Calculated properties

| Crystal | Case | Functional | Remark | Result |
|---|---|---|---|---|
| an isolated pair of neutral Ru and I atoms | lowest electronic state found, relative to the separate atoms | scalar-relativistic CCSD(T) | not checked against measurements | interaction energy (0.8 Å apart) 654.7 eV; interaction energy (0.9 Å apart) 414.1 eV; interaction energy (1 Å apart) 268.7 eV; interaction energy (1.1 Å apart) 175.9 eV; interaction energy (1.2 Å apart) 114.6 eV; interaction energy (1.3 Å apart) 74.39 eV |
| isolated Be⁰–Sc⁰ atom pair | lowest electronic state found, relative to the separate atoms | scalar-relativistic MP2 | not checked against measurements | interaction energy (0.3 Å apart) 865.2 eV; interaction energy (0.35 Å apart) 598.0 eV; interaction energy (0.4 Å apart) 428.1 eV; interaction energy (0.45 Å apart) 317.2 eV; interaction energy (0.5 Å apart) 242.8 eV; interaction energy (0.6 Å apart) 151.5 eV |
| an isolated pair of neutral N and Co atoms | lowest electronic state found, relative to the separate atoms | scalar-relativistic LDA | not checked against measurements | interaction energy (0.125 Å apart) 9217.2 eV; interaction energy (0.15 Å apart) 6682.4 eV; interaction energy (0.2 Å apart) 3795.2 eV; interaction energy (0.25 Å apart) 2334.3 eV; interaction energy (0.3 Å apart) 1536.1 eV; interaction energy (0.35 Å apart) 1065.2 eV |
| an isolated pair of neutral Li and In atoms | lowest electronic state found, relative to the separate atoms | scalar-relativistic PBE0 | not checked against measurements | interaction energy (0.35 Å apart) 862.8 eV; interaction energy (0.4 Å apart) 609.4 eV; interaction energy (0.45 Å apart) 444.1 eV; interaction energy (0.5 Å apart) 333.1 eV; interaction energy (0.6 Å apart) 200.3 eV; interaction energy (0.7 Å apart) 125.5 eV |
| isolated He⁰–Mg⁰ atom pair | lowest electronic state found, relative to the separate atoms | scalar-relativistic CCSD(T) | not checked against measurements | interaction energy (0.05 Å apart) 5043.7 eV; interaction energy (0.07 Å apart) 3250.2 eV; interaction energy (0.1 Å apart) 1967.6 eV; interaction energy (0.125 Å apart) 1396.6 eV; interaction energy (0.15 Å apart) 1032.5 eV; interaction energy (0.2 Å apart) 612.9 eV |
| isolated Ge⁰–Br⁰ atom pair | lowest electronic state found, relative to the separate atoms | scalar-relativistic Hartree-Fock | not checked against measurements | interaction energy (0.6 Å apart) 1017.8 eV; interaction energy (0.7 Å apart) 571.0 eV; interaction energy (0.8 Å apart) 328.5 eV; interaction energy (0.9 Å apart) 200.1 eV; interaction energy (1 Å apart) 127.7 eV; interaction energy (1.1 Å apart) 83.74 eV |
| isolated B⁰–Mg⁰ atom pair | lowest electronic state found, relative to the separate atoms | scalar-relativistic CCSD(T) | not checked against measurements | interaction energy (0.07 Å apart) 7905.5 eV; interaction energy (0.1 Å apart) 4724.5 eV; interaction energy (0.125 Å apart) 3322.2 eV; interaction energy (0.15 Å apart) 2445.3 eV; interaction energy (0.2 Å apart) 1467.9 eV; interaction energy (0.25 Å apart) 981.0 eV |
| isolated S⁰–Cu⁰ atom pair | lowest electronic state found, relative to the separate atoms | scalar-relativistic Hartree-Fock | not checked against measurements | interaction energy (1.1 Å apart) 37.69 eV; interaction energy (1.2 Å apart) 24.46 eV; interaction energy (1.3 Å apart) 15.71 eV; interaction energy (1.4 Å apart) 9.681 eV; interaction energy (1.5 Å apart) 5.652 eV; interaction energy (1.6 Å apart) 2.984 eV |
| isolated B⁰–Sb⁰ atom pair | lowest electronic state found, relative to the separate atoms | scalar-relativistic LDA | not checked against measurements | interaction energy (1.5 Å apart) 1.325 eV; interaction energy (1.6 Å apart) -0.876 eV; interaction energy (1.8 Å apart) -2.856 eV; interaction energy (2 Å apart) -3.485 eV |
| isolated S⁰–K⁰ atom pair | lowest electronic state found, relative to the separate atoms | scalar-relativistic MP2 | not checked against measurements | interaction energy (1.6 Å apart) 7.505 eV; interaction energy (1.8 Å apart) 2.712 eV; interaction energy (2 Å apart) 0.002 eV; interaction energy (2.2 Å apart) -1.425 eV |
| isolated Ne⁰–Na⁰ atom pair | lowest electronic state found, relative to the separate atoms | scalar-relativistic ωB97M-V | not checked against measurements | interaction energy (0.8 Å apart) 83.19 eV; interaction energy (0.9 Å apart) 56.34 eV; interaction energy (1 Å apart) 35.11 eV; interaction energy (1.1 Å apart) 21.56 eV; interaction energy (1.2 Å apart) 13.26 eV; interaction energy (1.3 Å apart) 8.189 eV |
| isolated Sc⁰–Sr⁰ atom pair | lowest electronic state found, relative to the separate atoms | scalar-relativistic r2SCAN | not checked against measurements | interaction energy (0.6 Å apart) 815.4 eV; interaction energy (0.7 Å apart) 505.9 eV; interaction energy (0.8 Å apart) 321.6 eV; interaction energy (0.9 Å apart) 205.8 eV; interaction energy (1 Å apart) 134.7 eV; interaction energy (1.1 Å apart) 90.39 eV |
| isolated Se⁰–Rh⁰ atom pair | lowest electronic state found, relative to the separate atoms | scalar-relativistic Hartree-Fock | not checked against measurements | interaction energy (0.7 Å apart) 720.3 eV; interaction energy (0.8 Å apart) 446.1 eV; interaction energy (0.9 Å apart) 281.5 eV; interaction energy (1 Å apart) 177.2 eV; interaction energy (1.1 Å apart) 109.6 eV; interaction energy (1.2 Å apart) 68.09 eV |
| an isolated pair of neutral Ge and Sn atoms | lowest electronic state found, relative to the separate atoms | scalar-relativistic ωB97M-V | not checked against measurements | interaction energy (1.3 Å apart) 43.68 eV; interaction energy (1.4 Å apart) 27.91 eV; interaction energy (1.5 Å apart) 17.64 eV; interaction energy (1.6 Å apart) 10.86 eV; interaction energy (1.8 Å apart) 3.348 eV; interaction energy (2 Å apart) -0.069 eV |
| isolated B⁰–Xe⁰ atom pair | lowest electronic state found, relative to the separate atoms | scalar-relativistic Hartree-Fock | not checked against measurements | interaction energy (1.6 Å apart) 7.365 eV; interaction energy (1.8 Å apart) 4.023 eV; interaction energy (2 Å apart) 2.634 eV; interaction energy (2.2 Å apart) 1.633 eV; interaction energy (2.4 Å apart) 1.025 eV; interaction energy (2.6 Å apart) 0.638 eV |
| isolated P⁰–I⁰ atom pair | lowest electronic state found, relative to the separate atoms | scalar-relativistic CCSD(T) | not checked against measurements | interaction energy (0.45 Å apart) 1963.6 eV; interaction energy (0.5 Å apart) 1469.9 eV; interaction energy (0.6 Å apart) 880.2 eV; interaction energy (0.7 Å apart) 533.2 eV; interaction energy (0.8 Å apart) 331.0 eV; interaction energy (0.9 Å apart) 215.0 eV |